Formula	Case	Functional	Saddle-point distance R(H···Ge) of the bond formed in the reaction [Å]	Saddle-point distance R(Si···H) of the bond broken in the reaction [Å]	Lower bound on the imaginary frequency of the transition state [cm-1]
otherwise clean Si(001)-2×1, with its top layer of Ge	reaction SiHCl* → SiCl* + H* (decomposition of an adsorbed fragment; the group's H moves to a surface Ge atom that is two bonds from its site) bridging the two atoms of one dimer (Ge and Ge), 2.36 nm² cell	r2SCAN+rVV10	1.73	2.06	699